Q: What does r²SCAN+D3(BJ) give for a 2D slab of RhBr₃ in C2/m, monoclinic (4-layer stack) (remark: doubtful)?
A: The reciprocal of the direction-averaged inverse hole effective mass is 1.480 m_0.

Task: estimate the AM05 result for Mg₄Ag₂InGaS₈ in Amm2, orthorhombic.
Answer: reciprocal of the direction-averaged inverse hole effective mass 0.963 m_0

Task: estimate the HISS+SOC result for a 2D slab of WMo₂S₄Te₂ in Cm, monoclinic (2-layer stack) (remark: doubtful).
Answer: reciprocal of the direction-averaged inverse hole effective mass 0.408 m_0

Task: estimate the r²SCAN+D4 result for InGaSe2 in Pmma.
Answer: reciprocal of the direction-averaged inverse hole effective mass 0.306 m_0

Task: estimate the r²SCAN+rVV10 result for a 2D slab of MgPbBr₄ in P2/m, monoclinic (1L nanosheet).
Answer: reciprocal of the direction-averaged inverse hole effective mass 0.867 m_0

Q: What does LDA give for HfSi₂C₃ in Imm2, orthorhombic?
A: The reciprocal of the direction-averaged inverse hole effective mass is 0.934 m_0.

Task: estimate the r2SCAN result for BaSr₅ZrO₈ in Immm, orthorhombic (remark: doubtful).
Answer: reciprocal of the direction-averaged inverse hole effective mass 1.087 m_0

Task: estimate the r2SCAN result for BaSr3O3 in R3m.
Answer: reciprocal of the direction-averaged inverse hole effective mass 1.264 m_0, arithmetic mean of the Voigt and Reuss shear moduli 11.65 GPa, E_VRH 31.96 GPa, excess enthalpy over a mechanical mixture of P4̄3m Ba₄O₃ and P4̄3m Sr₄O₃ 7.802 meV/atom, Poisson's ratio (Hill) 0.371 and longitudinal sound speed in the polycrystalline material 3.862 km/s